Calculated properties

Q: What does r2SCAN+rVV10 give for C12H30IKN6O6 in R-3?
A: The EFG Vzz (I) is 0.57 ×10²¹ V/m², the I quadrupolar asymmetry parameter ηQ is 0.00, the magnitude of the I quadrupole coupling constant is 9.50 MHz and the highest-frequency I NQR line is 2.85 MHz.

Task: estimate the DFT-r2SCAN result for CoNi5Zn6 in Cmmm.
Answer: EFG Vzz (Co) 2.82 ×10²¹ V/m², Co quadrupolar asymmetry parameter ηQ 0.10, magnitude of the Co quadrupole coupling constant 28.7 MHz and highest-frequency Co NQR line 6.14 MHz

Q: What does DFT-r2SCAN give for CaYbZn4 in Imm2?
A: The EFG Vzz (Ca) is -1.06 ×10²¹ V/m², the Ca quadrupolar asymmetry parameter ηQ is 0.92, the magnitude of the Ca quadrupole coupling constant is 1.05 MHz and the highest-frequency Ca NQR line is 0.204 MHz.

Task: estimate the DFT-r2SCAN result for Ti10CSb6 in P-31m.
Answer: EFG Vzz (C) -0.21 ×10²¹ V/m², C quadrupolar asymmetry parameter ηQ 0.00, EFG Vzz (Sb) -15.8 ×10²¹ V/m², Sb quadrupolar asymmetry parameter ηQ 0.81, magnitude of the Sb quadrupole coupling constant 208 MHz and highest-frequency Sb NQR line 56.8 MHz

Q: What does DFT-r2SCAN give for La4Rh2Ga in Cc?
A: The EFG Vzz (Ga) is 4.96 ×10²¹ V/m², the Ga quadrupolar asymmetry parameter ηQ is 0.66, the magnitude of the Ga quadrupole coupling constant is 20.5 MHz and the highest-frequency Ga NQR line is 11.0 MHz.

Task: estimate the DFT-r2SCAN result for Hf8CN4 in R-3m.
Answer: EFG Vzz (C) -0.68 ×10²¹ V/m² and C quadrupolar asymmetry parameter ηQ 0.00

Task: estimate the r2SCAN+U result for FeF4 (iron tetrafluoride) in P212121.
Answer: EFG Vzz (Fe) 3.56 ×10²¹ V/m² and Fe quadrupolar asymmetry parameter ηQ 0.04

Task: estimate the r2SCAN+U+rVV10 result for TlMnIBr2 in P21/m.
Answer: EFG Vzz (I) 20.2 ×10²¹ V/m², I quadrupolar asymmetry parameter ηQ 0.43, magnitude of the I quadrupole coupling constant 335 MHz and highest-frequency I NQR line 97.3 MHz

Q: What does r2SCAN+U give for Na5FeF8 in Cmmm?
A: The EFG Vzz (Fe) is 2.41 ×10²¹ V/m² and the Fe quadrupolar asymmetry parameter ηQ is 0.83.

Task: estimate the r2SCAN+rVV10 result for Ba2MnZrSe5 in Cmc21.
Answer: EFG Vzz (Mn) 4.91 ×10²¹ V/m², Mn quadrupolar asymmetry parameter ηQ 0.45, magnitude of the Mn quadrupole coupling constant 39.2 MHz, highest-frequency Mn NQR line 11.3 MHz, EFG Vzz (Zr) -7.82 ×10²¹ V/m² and Zr quadrupolar asymmetry parameter ηQ 0.36

Q: What does r2SCAN+rVV10 give for RbKThBr6 in P-31c?
A: The EFG Vzz (Br) is 7.21 ×10²¹ V/m², the Br quadrupolar asymmetry parameter ηQ is 0.42, the magnitude of the Br quadrupole coupling constant is 53.8 MHz and the highest-frequency Br NQR line is 27.7 MHz.

Task: estimate the r2SCAN+rVV10 result for BaLaAuSe3 in P21/m.
Answer: EFG Vzz (Ba) 3.25 ×10²¹ V/m², Ba quadrupolar asymmetry parameter ηQ 0.37, magnitude of the Ba quadrupole coupling constant 18.5 MHz, highest-frequency Ba NQR line 9.48 MHz, EFG Vzz (La) 2.77 ×10²¹ V/m² and La quadrupolar asymmetry parameter ηQ 0.88

Q: What does DFT-r2SCAN give for InGa4Al in C2/m?
A: The EFG Vzz (In) is -3.24 ×10²¹ V/m², the In quadrupolar asymmetry parameter ηQ is 0.35, the magnitude of the In quadrupole coupling constant is 60.5 MHz, the highest-frequency In NQR line is 9.99 MHz, the EFG Vzz (Al) is -1.73 ×10²¹ V/m² and the Al quadrupolar asymmetry parameter ηQ is 0.60.

Q: What does DFT-r2SCAN give for MgIrAsO6 in P-31c?
A: The EFG Vzz (Mg) is -0.21 ×10²¹ V/m², the Mg quadrupolar asymmetry parameter ηQ is 0.00, the magnitude of the Mg quadrupole coupling constant is 1.03 MHz, the highest-frequency Mg NQR line is 0.310 MHz, the EFG Vzz (As) is 2.79 ×10²¹ V/m² and the As quadrupolar asymmetry parameter ηQ is 0.00.

Q: What does DFT-r2SCAN give for LiNbO3-type zinc metatitanate?
A: The EFG Vzz (Zn) is 3.77 ×10²¹ V/m², the Zn quadrupolar asymmetry parameter ηQ is 0.00, the magnitude of the Zn quadrupole coupling constant is 11.1 MHz, the highest-frequency Zn NQR line is 3.33 MHz, the EFG Vzz (Ti) is 1.82 ×10²¹ V/m² and the Ti quadrupolar asymmetry parameter ηQ is 0.00.

Task: estimate the DFT-r2SCAN result for scheelite-type YVO4 in I41/a.
Answer: EFG Vzz (Y) -3.54 ×10²¹ V/m², Y quadrupolar asymmetry parameter ηQ 0.00, EFG Vzz (V) 5.03 ×10²¹ V/m², V quadrupolar asymmetry parameter ηQ 0.00, magnitude of the V quadrupole coupling constant 6.32 MHz and highest-frequency V NQR line 1.35 MHz

Q: What does r2SCAN+rVV10 give for CaLaNi2 in R3m?
A: The EFG Vzz (Ca) is -1.24 ×10²¹ V/m², the Ca quadrupolar asymmetry parameter ηQ is 0.00, the magnitude of the Ca quadrupole coupling constant is 1.22 MHz, the highest-frequency Ca NQR line is 0.262 MHz, the EFG Vzz (La) is -4.89 ×10²¹ V/m² and the La quadrupolar asymmetry parameter ηQ is 0.00.

Q: What does DFT-r2SCAN give for Sr4SnSi3 in Pmm2?
A: The EFG Vzz (Sn) is -18.1 ×10²¹ V/m² and the Sn quadrupolar asymmetry parameter ηQ is 0.57.

Task: estimate the DFT-r2SCAN result for La4O4(PO4)Cl in Pmn21.
Answer: EFG Vzz (P) 0.85 ×10²¹ V/m², P quadrupolar asymmetry parameter ηQ 0.30, EFG Vzz (Cl) -5.18 ×10²¹ V/m², Cl quadrupolar asymmetry parameter ηQ 0.42, magnitude of the Cl quadrupole coupling constant 10.2 MHz and highest-frequency Cl NQR line 5.26 MHz

Q: What does DFT-r2SCAN give for NbNi2Ru in P4/mmm?
A: The EFG Vzz (Nb) is 0.36 ×10²¹ V/m², the Nb quadrupolar asymmetry parameter ηQ is 0.00, the magnitude of the Nb quadrupole coupling constant is 2.75 MHz, the highest-frequency Nb NQR line is 0.459 MHz, the EFG Vzz (Ni) is 2.43 ×10²¹ V/m² and the Ni quadrupolar asymmetry parameter ηQ is 0.13.

Q: What does r2SCAN+U give for FeTiF6 in P-1?
A: The EFG Vzz (Fe) is 19.4 ×10²¹ V/m², the Fe quadrupolar asymmetry parameter ηQ is 0.04, the EFG Vzz (Ti) is 1.89 ×10²¹ V/m², the Ti quadrupolar asymmetry parameter ηQ is 0.16, the magnitude of the Ti quadrupole coupling constant is 11.3 MHz and the highest-frequency Ti NQR line is 2.41 MHz.

Q: What does DFT-r2SCAN give for AgScSnSe3 in Cmcm?
A: The EFG Vzz (Sn) is -11.6 ×10²¹ V/m² and the Sn quadrupolar asymmetry parameter ηQ is 0.82.

Task: estimate the r2SCAN+U result for Ca2NiAtO6 in P21/c.
Answer: EFG Vzz (Ca) -2.58 ×10²¹ V/m², Ca quadrupolar asymmetry parameter ηQ 0.43, magnitude of the Ca quadrupole coupling constant 2.55 MHz, highest-frequency Ca NQR line 0.535 MHz, EFG Vzz (Ni) -0.16 ×10²¹ V/m² and Ni quadrupolar asymmetry parameter ηQ 0.93

Task: estimate the DFT-r2SCAN result for LiHgPdF6 in P42nm.
Answer: EFG Vzz (Li) -0.092 ×10²¹ V/m², Li quadrupolar asymmetry parameter ηQ 0.45, magnitude of the Li quadrupole coupling constant 0.089 MHz and highest-frequency Li NQR line 0.046 MHz

Q: What does DFT-r2SCAN give for Ba3Lu2O7 in I4/mmm?
A: The EFG Vzz (Lu) is 8.72 ×10²¹ V/m², the Lu quadrupolar asymmetry parameter ηQ is 0.00, the magnitude of the Lu quadrupole coupling constant is 736 MHz and the highest-frequency Lu NQR line is 158 MHz.

Task: estimate the DFT-r2SCAN result for LaWBO6 in P21.
Answer: EFG Vzz (La) 9.08 ×10²¹ V/m², La quadrupolar asymmetry parameter ηQ 0.51, magnitude of the La quadrupole coupling constant 45.3 MHz, highest-frequency La NQR line 9.43 MHz, EFG Vzz (W) 22.6 ×10²¹ V/m² and W quadrupolar asymmetry parameter ηQ 0.17

Q: What does DFT-r2SCAN give for Ta4GeC2P in P-6m2?
A: The EFG Vzz (P) is -0.41 ×10²¹ V/m² and the P quadrupolar asymmetry parameter ηQ is 0.00.

Task: estimate the r2SCAN+rVV10 result for Ta2CSeS in P3m1.
Answer: EFG Vzz (C) 0.07 ×10²¹ V/m², C quadrupolar asymmetry parameter ηQ 0.00, EFG Vzz (Se) -5.53 ×10²¹ V/m², Se quadrupolar asymmetry parameter ηQ 0.00, EFG Vzz (S) -2.12 ×10²¹ V/m² and S quadrupolar asymmetry parameter ηQ 0.00

Q: What does DFT-r2SCAN give for La2OSeF2 in P63/m?
A: The EFG Vzz (O) is 0.86 ×10²¹ V/m², the O quadrupolar asymmetry parameter ηQ is 0.31, the magnitude of the O quadrupole coupling constant is 0.531 MHz, the highest-frequency O NQR line is 0.156 MHz, the EFG Vzz (Se) is -3.97 ×10²¹ V/m² and the Se quadrupolar asymmetry parameter ηQ is 0.91.

Q: What does DFT-r2SCAN give for Ba2SrMg2In2 in R-3m?
A: The EFG Vzz (In) is 3.93 ×10²¹ V/m², the In quadrupolar asymmetry parameter ηQ is 0.00, the magnitude of the In quadrupole coupling constant is 73.4 MHz and the highest-frequency In NQR line is 12.2 MHz.

Task: estimate the r2SCAN+rVV10 result for C20H30N2O6P2 in P-1.
Answer: EFG Vzz (P) -5.30 ×10²¹ V/m², P quadrupolar asymmetry parameter ηQ 0.76, EFG Vzz (N) -9.55 ×10²¹ V/m², N quadrupolar asymmetry parameter ηQ 0.25, magnitude of the N quadrupole coupling constant 4.72 MHz and highest-frequency N NQR line 3.84 MHz

Task: estimate the DFT-r2SCAN result for Mg2RuGa6 in P-3m1.
Answer: EFG Vzz (Mg) 1.55 ×10²¹ V/m², Mg quadrupolar asymmetry parameter ηQ 0.00, magnitude of the Mg quadrupole coupling constant 7.46 MHz, highest-frequency Mg NQR line 2.24 MHz, EFG Vzz (Ru) -5.57 ×10²¹ V/m² and Ru quadrupolar asymmetry parameter ηQ 0.00